Simulation summary

compound & symmetry & system & theory & remark & result \\
\hline
α-cristobalite SiO$_{2}$(101) with a surface Si–CH$_{3}$ density of 4.9 nm⁻² & - & surface Si atom (bonded to 3 O, and to C of the adsorbate; 2.2 Å below the adsorbate-free surface's top heavy atom) beside reacted hexafluorobutadiene (turned into C5H3F6 (with CH3 from the slab, on Si)), coverage 0.61 per nm² & r2SCAN+rVV10 & other products may be lower & shortest Si–O bond 1.60 angstrom; largest bonded Si–O distance 1.61 angstrom; surface–adsorbate Si–C bond length 1.94 angstrom \\
H/Si(110) (1 ML, one H on each top Si) & - & F atom (bonded to Si of the surface; one of 2 alike) of reacted F2 (split into 2 × F (on Si)), coverage 0.80 per nm² & HSE06 ΔSCF on r2SCAN+rVV10 geometries & other products may be lower & F 1s XPS peak position on a binding-energy scale zeroed at the adsorbate-free surface's vacuum level and calibrated with one measured line 690.50 eV \\
Al_Hf in a stack of (001)-oriented m-HfO$_{2}$ between (001)-oriented Ti$_{3}$AlC electrodes & - & 2.8 Å from the electrode's outer plane at interface 1, at a site bonded to 6 O, 7.5×10¹³ per cm² & DFT (r2SCAN) & one site in one model; far spins add noise; not checked against measurements & ΔH$_{f}$ at the electrode Fermi level vs. fcc Al and hcp Hf 0.85 eV \\
the reaction SiHN(CH3)2* → SiN(CH3)2* + H* on Ni/Si-terminated NiSi(111) & - & - & harmonic transition-state theory on optB88-vdW//rev-vdW-DF2 & the same calculation in rev-vdW-DF2 missed its lab check on barriers & 200 °C forward rate constant, log10(k/s⁻¹) 5.7; 300 °C forward rate constant, log10(k/s⁻¹) 7.0; 400 °C forward rate constant, log10(k/s⁻¹) 8.0; log10 of the site-normalized backward rate constant in s⁻¹ at unit coverages, 300 °C 4.7 \\
alpha-aluminum oxide & R$\bar{3}$c, #167 & Ga on the Al site, neutral, 1e20 defects/cm³, averaged over directions & PBEsol (partly with r2SCAN force constants) + T-matrix and Boltzmann transport & the same calculation in r2SCAN missed its lab check & k$_{L}$ (T = 200 K) 54.1 W/m-K; k$_{L}$ (T = 400 K) 22.5 W/m-K; k$_{L}$ (T = 600 K) 14.8 W/m-K \\
SiH3Cl adsorbed on bare C54-TiSi2(001) & - & coverage 0.64 per nm², intact & optB88-vdW & the slab relaxes otherwise than in r2SCAN+rVV10; the thin slab distorts; the surface is metastable, as it has a lower form; at best metastable, as a reacted form is lower in r2SCAN+rVV10 & shortest Si_ads–Ti_surf bond distance 2.61 angstrom \\
PH adsorbed on Cu(111) & - & - & rev-vdW-DF2 & - & net atoms-in-molecules (AIM) charge of the adsorbate -0.25 e; change in work function due to adsorption of one adsorbate per 0.9 nm² -0.21 eV; harmonic ν$_{max}$ of the adsorbate 2279 cm⁻¹ \\
an isolated pair of neutral B and K atoms & - & lowest electronic state found, head-on collision, by centre-of-mass energy & scalar-relativistic r2SCAN & not checked against measurements & minimum internuclear distance at a collision energy of 1000 eV 0.2992 angstrom; minimum internuclear distance at a collision energy of 3000 eV 0.1717 angstrom \\
α-MoSi2 & I4/mmm & Cr on Mo's site & DFT (PBEsol) & not checked against measurements & relaxation volume -4.3 Å³; slope of the defect formation energy versus biaxial strain in the (001) plane (tensile positive) 89 meV/%; strain coefficient of the formation energy for uniaxial stress along [100], tension positive 33 meV/% \\
amorphous indium gallium zinc oxide with an atomic ratio of In:Ga:Zn = 1:3:2 & - & O atom (bonded to 2 Ga and 1 Zn at 1.83 to 2.03 Å) (the lower in coupling of 2 such), defect-free, quenched sample 1 & r2SCAN with semicore states & such values missed their lab check; a learned potential made the glass & oxygen-17 quadrupolar coupling C_Q 5.09 MHz \\
amorphous InGaZnO4 & - & Ga atom (bonded to 4 O; 2.74 Å from the defect) at interstitial H (charge +1; as a hydroxyl; nearest metals Ga at 2.5 Å, Zn at 2.5 Å, Zn at 2.7 Å, Ga at 2.7 Å and Ga at 2.8 Å) & HSE06 on r2SCAN geometries & such values missed their lab check; a learned potential made the glass; includes a lasting rearrangement of the glass & ⁷¹Ga QCC (C_Q) -17.3 MHz \\
gaseous Al(O2CH) & - & name: (formato)aluminium & binary-encounter-Bethe (BEB) theory on Hartree-Fock orbitals with an ωB97M-V threshold & not checked against measurements & maximum total electron-impact ionization cross section 7.31 Å²; electron energy E$_{max}$ at peak ionization cross section 76 eV \\